First-principles data

We ran Boltzmann equation in r2SCAN+rVV10 on CdMg4Se5 (R3m) and found that its ratio of coherence conductivity κ_c to total lattice thermal conductivity κ_L at 300 K (BTE with the r2SCAN functional) is 1.10 %, its max-to-min anisotropy ratio of the phonon thermal conductivity at 300 K from r²SCAN BTE calculations is 2.31, its κ_lat along the lowest-conductivity axis (T = 300 K, BTE, r²SCAN) is 4.42 W/m·K, its ⟨Γ/ω⟩ (phonon BTE, r2SCAN, 300 K) is 1.00 % and its isotropically averaged lattice contribution to the thermal conductivity at 300 K (vdW-corrected r2SCAN) is 8.28 W/m·K.
We ran r²SCAN on As2Li8Te (Immm) and found that its net magnetic moment μ is 0.00 Bohr magnetons per atom.
We ran r2SCAN+rVV10 on MgO6TiTm2 (P21/c) and found that its rigidity modulus is 103 GPa and its Young's modulus of elasticity is 263 GPa.
We ran AMSET without the carriers' screening of phonons (r2SCAN's bands fitted to HSE06's, with spin-orbit coupling) on Mg2TeSe (R3m) and found that its relative contribution of polar optical phonons to hole scattering in the pure crystal at 600 K is 86 %, its AMSET peak σS² along the most favorable axis divided by σS² along the least favorable axis at equal p-type doping and 600 K is 121.0, its maximum p-type power factor along the best axis at 600 K from AMSET is 6.1 μW/(cm K²), its electrical conductivity σ computed with AMSET for 10¹⁹ cm⁻³ hole doping at 600 K is 16 S/cm and its μ_p from AMSET at 600 K and 10¹⁹ holes/cm³ is 10 cm2/V·s.
We ran r²SCAN on a (001)-oriented surface of Hf2Mg (I4/mmm) and found that its γ_surf is 1.35 J m⁻².
We ran r²SCAN on CsIn3Pb (Cmcm) and found that its net magnetic moment μ is 0.00 Bohr magnetons per atom.
When CoSnU (P-62m) is calculated with r2SCAN, for the best-conducting or the mean polarisation (remark: above a zero of ε1 at 0.33 eV that is too damped to count), the lowest plasmon energy (best-conducting or mean polarization) is 15.32 eV.
We ran r²SCAN on the (110) surface of Cs2HfO3 (Cmcm) and found that its ionisation energy is 3.23 eV.
We ran r2SCAN with the coupling to phonons on CaZn5 (P6/mmm) and found that its Sommerfeld constant γ from r2SCAN is 6.25 mJ/(mol K²).
We ran r2SCAN, with independent particles on Mo4Nb3Ti2 (P-3m1) and found that its film extinction coefficient at 193 nm is 2.93, its real part of the film's complex refractive index at 193 nm is 0.89 and its film thickness required to reach an optical density of 3 at 193 nm is 38 nm.
When AsPSnZn (Cc) is calculated with r2SCAN+rVV10, the volume is 23.6 Å^3/atom.
We ran PBEsol on Li2Ni2Si (R-3m) and found that its bulk modulus B is 86 GPa.
When Cl3InNa (P21) is calculated with r²SCAN, the ρ is 3.15 g/cm3, the energy relative to the most stable decomposition products is 19 meV per atom and the E_coh is 3.05 eV/atom.
When As12Sn3Sr14 (R3) is calculated with r2SCAN+rVV10, the bulk modulus B is 43 GPa.
We ran r²SCAN on NSc3Zn (Pm-3m) and found that its ρ is 4.21 g/cm3, its energy relative to the most stable decomposition products is 11 meV per atom, its E_coh is 4.77 eV/atom and its D(E_F) is 0.23 per eV per atom.
We ran Boltzmann equation in r2SCAN+U on Ga2Al2Sb2O9 (Pbam) and found that its relative coherence contribution to the lattice thermal conductivity at 300 K (r2SCAN+U) is 4.27 %, its lattice thermal conductivity anisotropy κ_max/κ_min at 300 K (r2SCAN+U, BTE) is 1.45, its lowest directional κ_L at 300 K (r2SCAN+U, phonon BTE) is 8.45 W/m·K, its mode-averaged phonon linewidth normalized by frequency at 300 K in r2SCAN with a Hubbard U correction is 1.3 % and its average lattice thermal conductivity at 300 K from the Boltzmann transport equation with r2SCAN+U is 9.97 W/m·K.